Computed values

Within DFT-r2SCAN, a 2D sheet of trigonal MoSSe [P-3m1] (1 layer) (remark: doubtful) is found to have an IP of 5.45 eV.
Within DFT-PBE, the (111) face of cubic HfCs2Cl6 [Fm-3m] (11.9 Å film) is found to have an IP of 6.82 eV.
Within DFT-PBEsol, a 2D sheet of PtTe2 is found to have an IP of 4.80 eV.
The (010) face of orthorhombic ZnCdO2 [Pmn21] (18.3 Å film) was studied in PET-OMat-S (machine-learned potential), where its surface energy per unit area equals 1.91 J/m2.
Within DFT-PBE, Al2CO [P-6m2] is found to have a calculated minimum direct band gap of 1.755 eV.
beta-ZrSi [Cmcm] was studied in DFT-PBEsol (remark: doubtful), where its mean Fermi speed equals 4.882 10⁵ m/s.
trigonal Ga2NP [P3m1] was studied in DFT-PBE, where its formation energy equals -0.18 eV atom⁻¹.
The (010) face of monoclinic AlIn2P3 [Cc] (10.5 Å film) was studied in DFT-r2SCAN, where its electron affinity χ equals 3.68 eV.
The (10-10) surface of alpha-Ti [P63/mmc] (5.0 Å film) was studied in MEAM (force field), where its surface energy per unit area equals 2.28 J/m2. In the lab, Ti (P63/mmc) shows a mean surface energy of 1.7 J/m².
Bi4S5Te [C2/m] was studied in PBE+D3(BJ), where its theoretical density equals 6.964 g/cm3, its mean distance to the closest neighbouring atom equals 2.800 Å, its unit-cell parameter a equals 18.78 Å, its b-axis length equals 4.080 Å, its c equals 7.051 Å and its angle β between the conventional lattice vectors a and c equals 97.39 deg.
Within RPBE, the (110) face of zinc blende HgSe (6.6 Å film) (remark: doubtful: it includes the strain energy of another functional's geometry) is found to have a surface energy per unit area of 0.13 J/m2.
Within PBE+D3(BJ), a 2D sheet of monoclinic ZrHf4Se10 [C2/m] (2 layers) is found to have a cleaving energy of 0.46 J/m2.